| Formula | Space group | System | Method | Remark | Result |
|---|---|---|---|---|---|
| gas-phase dissociative ionization e⁻ + La(iPr-fmd)3 → La(iPr-fmd)2 + iPr-fmd⁺ (rearranged) + 2 e⁻ | - | iPr-fmd: N,N'-diisopropylformamidinato | ωB97M-V//ωB97X-D3(BJ) | not checked against measurements | reaction threshold energy from thermochemistry at 0 K 10.74 eV |
| W$_2$C | P-31m | interstitial In (In$_{\mathrm{i}}$) diffusion | optB86b-vdW on r2SCAN geometries | not checked against measurements | migration energy in the (001) plane 1.05 eV; migration barrier in all three dimensions 2.56 eV; formation energy of the highest transition state for In migration, referenced to bulk In 8.62 eV |
| wurtzite GaN | P63mc | Mn on Ga's site next to Sc on Ga's site, charge +2, spin 1, about Cs symmetry, nucleus: Ga with 4 N at 1.92 to 2.04 Å, 3.18 Å from the atom with the most spin, mean of 2 alike | DD-PBE0 on HSE06 geometries | the isotropic part lacks core polarization | gallium-69 contact hyperfine constant 23.7 MHz; anisotropic part (A∥ − a$_{iso}$)/2 of the ⁶⁹Ga hyperfine interaction 2.14 MHz |
| α-cristobalite SiO2(101) with 4.9 single silanols per nm² | - | band of the Si-O stretch of OH bonded to Si (one mode per cell) at the reacting site after the step O-SiMe3* + InMe3 → O-InMe2* + SiMe4 (earlier: SiMe3(NMe2) binds at O-H and loses NMe2 as HNMe2), 1.6 nm² cell | rev-vdW-DF2 | the product may have lower forms | d$_{avg}$ of the bonds involved in the stretching mode 1.641 Å |
| HfB2 | P6/mmm | Ag migration by the vacancy mechanism, on Hf's site, paired with a vacancy of Hf | r2SCAN | - | Q$_B$(Ag, TS) from Bader charge analysis 0.02 e; transition-state silver magnetic moment 0 μB; relaxation volume at the saddle point 5.5 Å3; closest Ag-B contact in the saddle-point configuration 2.30 Å; closest Ag-Hf contact in the saddle-point configuration 2.67 Å |
| monoclinic HfO$_2$ | - | N$_{\mathrm{O}}$–V$_{\mathrm{O}}$, O sites: CN = 4 to Hf, d$_{avg}$ = 2.20 Å, and CN = 4 to Hf, d$_{avg}$ = 2.20 Å, M = 0 μB (q = -1), 1 μB (q = -2), metastable at q = -2 | HISS | the pair isn't bound at some charges; such values missed their lab check | Franck–Condon relaxation energy in charge state -1 after a vertical transition from charge state -2 0.85 eV; Huang–Rhys factor S for relaxation in charge state -1 from the geometry of charge state -2 22; ħΩ (charge -1, -1/-2 configuration coordinate) 30 meV; ħΩ (charge -2, -1/-2 configuration coordinate) 29 meV |
| ordered In$_{0.25}$Al$_{0.75}$P | P-43m | point defect Sr$_{\mathrm{Al}}$, alloy with an ordered atomic arrangement | G0W0@r2SCAN + r2SCAN relaxation energies | the host's gap may be too narrow; not converged with the cell's size; not checked against measurements | (0/−1) defect level above the top of the valence band 0.70 eV |
| (001)-oriented SnF$_4$ surface | - | reaction Sn(C2H5)4* → Sn vacancy + Sn(C2H5)4(g) at a top Sn atom (originally bonded to 6 F), simulation cell with a 1.65 nm² cross-section parallel to the surface | RPBE//r2SCAN+rVV10 | not checked against measurements; a ligand is more a radical than an anion; a state is an ion pair, not a neutral adsorbed molecule; a state may be metastable; its electronic state is in doubt | etch product desorption energy -0.44 eV |